DFT-HSE06 predicts that the oxygen vacancy paired with a strontium-for-hafnium substitution in o-HfO$_{2}$ in Pca2$_{1}$, no. 29 (charge +1, spin 1/2, on the O site with 3 Hf at a mean 2.10 Å, about C1 symmetry, nucleus: O with 3 Hf at 2.07 to 2.81 Å, 1 O at 2.19 Å and 1 Sr at 2.67 Å, with the most spin) (remark: this charge is never the stable one; the electron may be partly the host's own) has a ¹⁷O isotropic hyperfine coupling constant of -52.6 MHz, an anisotropic ¹⁷O hyperfine coupling constant b (A∥ = a + 2b) of -81.9 MHz, an e²qQ/h for ¹⁷O of -8.84 MHz, a quadrupolar asymmetry parameter η$_{Q}$ of 0.30, a spin density integrated over the atom's Voronoi cell of 0.516 electrons and a PAW-sphere s spin population of the atom of 0.010 electrons.
PBEsol on HSE06 geometries predicts that a magnesium-for-hafnium substitution paired with a lanthanum-for-hafnium substitution in ZrHfO$_{4}$ in Pc, no. 7 (polar orthorhombic phase, Hf and Zr in alternate (001) planes, charge 0, spin 1/2, about C1 symmetry, nucleus: O with 2 Zr at 2.09 to 2.10 Å, 1 O at 2.15 Å and 1 Hf at 2.58 Å, with the most spin) (remark: a lower, rearranged state exists) has a ¹⁷O isotropic hyperfine coupling constant of -28.2 MHz, an anisotropic ¹⁷O hyperfine coupling constant b (A∥ = a + 2b) of -78.8 MHz, an e²qQ/h for ¹⁷O of -7.52 MHz and a spin density integrated over the atom's Voronoi cell of 0.511 electrons.
DD-PBE0 on HSE06 geometries predicts that the oxygen vacancy paired with a silicon-for-aluminum substitution in θ-Al$_{2}$O$_{3}$ (charge 0, spin 1/2, on the Al site with 4 O at a mean 1.77 Å and the O site with 3 Al at a mean 1.79 Å, about C1 symmetry, nucleus: O with 3 Al at 1.76 to 1.86 Å, 3.36 Å from the atom with the most spin) has a ¹⁷O isotropic hyperfine coupling constant of -33.5 MHz, an anisotropic ¹⁷O hyperfine coupling constant b (A∥ = a + 2b) of -2.70 MHz, an e²qQ/h for ¹⁷O of 4.22 MHz and a spin density integrated over the atom's Voronoi cell of 0.023 electrons.
DFT-HSE06 gives an yttrium-for-zirconium substitution paired with a carbon-for-oxygen substitution in baddeleyite (ZrO$_{2}$) (charge 0, spin 1/2, on the O site with 3 Zr at a mean 2.09 Å, about C1 symmetry, nucleus: O with 3 Zr at 2.07 to 2.10 Å, 2.77 Å from the atom with the most spin) a ¹⁷O isotropic hyperfine coupling constant of -12.8 MHz, an anisotropic ¹⁷O hyperfine coupling constant b (A∥ = a + 2b) of -4.27 MHz, an e²qQ/h for ¹⁷O of -0.88 MHz, a quadrupolar asymmetry parameter η$_{Q}$ of 0.50, a spin density integrated over the atom's Voronoi cell of 0.028 electrons and a PAW-sphere s spin population of the atom of 0.002 electrons.
DD-PBE0 on HSE06 geometries gives a manganese-for-titanium substitution in rutile TiO$_{2}$ (charge 0, spin 3/2, about D2h symmetry, nucleus: O with 1 Mn at 1.90 Å and 2 Ti at 1.93 to 2.00 Å, 1.9 Å from the atom with the most spin, mean of 4 alike) a ¹⁷O isotropic hyperfine coupling constant of 0.16 MHz, an anisotropic ¹⁷O hyperfine coupling constant b (A∥ = a + 2b) of 3.09 MHz, an e²qQ/h for ¹⁷O of -3.84 MHz and a spin density integrated over the atom's Voronoi cell of 0.022 electrons.
r²SCAN on HSE06 geometries gives a sulfur-for-oxygen substitution paired with a carbon-for-silicon substitution in alpha-quartz SiO$_{2}$ (charge +1, spin 1/2, about C1 symmetry, nucleus: O with 2 Si at 1.61 Å, 2.88 Å from the atom with the most spin) (remark: in a test radical the isotropic part was over 25% off the all-electron value) a ¹⁷O isotropic hyperfine coupling constant of -10.5 MHz and an anisotropic ¹⁷O hyperfine coupling constant b (A∥ = a + 2b) of -6.61 MHz.
PBEsol on HSE06 geometries predicts that Al on Si's site next to Al on Si's site in ZrSiO4 in I41/amd (charge -1, spin 1/2, about Cs symmetry, nucleus: O with 1 Si at 1.63 Å and 2 Zr at 2.13 to 2.32 Å, 2.79 Å from the atom with the most spin, mean of 2 alike) (remark: this charge is never the stable one) has a ¹⁷O isotropic hyperfine coupling constant of -2.59 MHz, an anisotropic ¹⁷O hyperfine coupling constant b (A∥ = a + 2b) of -6.19 MHz and a spin density integrated over the atom's Voronoi cell of 0.038 electrons.
PBEsol on HSE06 geometries gives Al on Si's site next to O on N's site in Si2N2O in Cmc21 (charge +1, spin 1/2, about C1 symmetry, nucleus: O with 2 Si at 1.60 to 1.64 Å, 2.65 Å from the atom with the most spin) a ¹⁷O isotropic hyperfine coupling constant of -5.49 MHz, an anisotropic ¹⁷O hyperfine coupling constant b (A∥ = a + 2b) of -4.65 MHz, an e²qQ/h for ¹⁷O of -4.61 MHz and a spin density integrated over the atom's Voronoi cell of 0.026 electrons.
PBEsol on HSE06 geometries predicts that interstitial oxygen paired with a hafnium-for-lanthanum substitution in hexagonal La$_{2}$O$_{3}$ (charge +2, spin 1/2, about C1 symmetry, nucleus: O with 1 O at 1.44 Å, 1 Hf at 2.27 Å and 3 La at 2.46 to 3.14 Å, part of the defect, 4.08 Å from the atom with the most spin) has a ¹⁷O isotropic hyperfine coupling constant of -0.91 MHz, an anisotropic ¹⁷O hyperfine coupling constant b (A∥ = a + 2b) of -3.27 MHz, an e²qQ/h for ¹⁷O of -16.5 MHz and a spin density integrated over the atom's Voronoi cell of 0.018 electrons.
DD-PBE0 on HSE06 geometries gives an iron-for-hafnium substitution in hafnon (HfSiO$_{4}$) (charge +1, spin 7/2, about C1 symmetry, nucleus: O with 1 Si at 1.63 Å, 1 Fe at 2.03 Å and 1 Hf at 2.13 Å, 2.03 Å from the atom with the most spin) a ¹⁷O isotropic hyperfine coupling constant of -8.14 MHz, an anisotropic ¹⁷O hyperfine coupling constant b (A∥ = a + 2b) of -2.78 MHz, an e²qQ/h for ¹⁷O of 3.09 MHz and a spin density integrated over the atom's Voronoi cell of 0.123 electrons.
PBEsol on HSE06 geometries predicts that an yttrium-for-germanium substitution paired with a nitrogen-for-oxygen substitution in α-quartz GeO$_{2}$ (charge 0, spin 1, about C1 symmetry, nucleus: O with 2 Ge at 1.75 Å, 3.17 Å from the atom with the most spin) has a ¹⁷O isotropic hyperfine coupling constant of -3.43 MHz, an anisotropic ¹⁷O hyperfine coupling constant b (A∥ = a + 2b) of -1.09 MHz, an e²qQ/h for ¹⁷O of -7.23 MHz and a spin density integrated over the atom's Voronoi cell of 0.014 electrons.
PBEsol on HSE06 geometries predicts that a lithium-for-magnesium substitution paired with a boron-for-magnesium substitution in MgO in Fm-3m, no. 225 (charge -1, spin 1/2, about Cs symmetry, nucleus: O with 1 B at 1.58 Å and 5 Mg at 2.08 to 2.36 Å, 1.58 Å from the atom with the most spin) has a ¹⁷O isotropic hyperfine coupling constant of -77.3 MHz, an anisotropic ¹⁷O hyperfine coupling constant b (A∥ = a + 2b) of -4.15 MHz, an e²qQ/h for ¹⁷O of -4.41 MHz and a spin density integrated over the atom's Voronoi cell of 0.038 electrons.